{"compound": "Sc6Rh7Al16", "space_group": "Fm-3m", "method": "r2SCAN+rVV10", "magnetic moment per atom [μB per atom]": 0.00}
{"compound": "RbAu2In5", "space_group": "Immm", "method": "DFT (r2SCAN)", "magnetic moment per atom [μB per atom]": 0.00}
{"compound": "LaZnPO", "space_group": "P4/nmm", "method": "r2SCAN+rVV10", "magnetic moment per atom [μB per atom]": 0.00}
{"compound": "Nb5Cu", "space_group": "P4/mmm", "method": "DFT (r2SCAN)", "magnetic moment per atom [μB per atom]": 0.00}
{"compound": "AuV2S4", "space_group": "Cm", "method": "r2SCAN+rVV10", "magnetic moment per atom [μB per atom]": 0.00}
{"compound": "RbCuF5", "space_group": "P4/mmm", "method": "DFT (r2SCAN)", "magnetic moment per atom [μB per atom]": 0.00}
{"compound": "MgZn7O8", "space_group": "Cm", "method": "HSEsol", "magnetic moment per atom [μB per atom]": 0.00}
{"compound": "WNiB2", "space_group": "Pnma", "method": "DFT (r2SCAN)", "magnetic moment per atom [μB per atom]": 0.00}
{"compound": "FeAl15Sn8O32", "space_group": "P1", "method": "HSEsol", "remark": "the magnetic order is undecided", "magnetic moment per atom [μB per atom]": 0.09}
{"compound": "dimorphite (As4S3)", "method": "r2SCAN+rVV10", "magnetic moment per atom [μB per atom]": 0.00}
{"compound": "LiAg4Sb", "space_group": "Cmmm", "method": "DFT (r2SCAN)", "magnetic moment per atom [μB per atom]": 0.00}
{"compound": "CrCoSi", "space_group": "Pnma", "method": "DFT (r2SCAN)", "magnetic moment per atom [μB per atom]": 0.00}
{"compound": "LiAg26F27", "space_group": "Fm-3m", "method": "DFT (r2SCAN)", "magnetic moment per atom [μB per atom]": 0.00}
{"compound": "Ag16Al15BSe8S24", "space_group": "P1", "method": "r2SCANh", "magnetic moment per atom [μB per atom]": 0.00}
{"compound": "SrI2", "space_group": "Pbca", "method": "DFT (r2SCAN)", "magnetic moment per atom [μB per atom]": 0.00}
{"compound": "Si31O60(AsO4)", "space_group": "C2", "method": "DFT (r2SCAN)", "remark": "the magnetic order is undecided", "magnetic moment per atom [μB per atom]": 0.01}
{"compound": "Rb3InBi2", "space_group": "Ibam", "method": "r2SCAN+rVV10", "magnetic moment per atom [μB per atom]": 0.00}
{"compound": "PbHf15O32", "space_group": "Im-3m", "method": "DFT (r2SCAN)", "magnetic moment per atom [μB per atom]": 0.00}
{"compound": "Ca5Al5Sn", "space_group": "P-6m2", "method": "DFT (r2SCAN)", "magnetic moment per atom [μB per atom]": 0.00}
{"compound": "CuCrSbO6", "space_group": "P42nm", "method": "r2SCAN+U", "magnetic moment per atom [μB per atom]": 0.00}
{"compound": "Cu7V6O19", "space_group": "P-1", "method": "r2SCAN+U+rVV10", "magnetic moment per atom [μB per atom]": 0.00}
{"compound": "ZnV2O6", "space_group": "Pbcn", "method": "DFT (r2SCAN)", "magnetic moment per atom [μB per atom]": 0.00}
{"compound": "CuNi3O6", "space_group": "P-1", "method": "DFT (r2SCAN)", "remark": "the magnetic order is undecided", "magnetic moment per atom [μB per atom]": 0.10}
{"compound": "PdPtBi2", "space_group": "P-3m1", "method": "DFT (r2SCAN)", "magnetic moment per atom [μB per atom]": 0.00}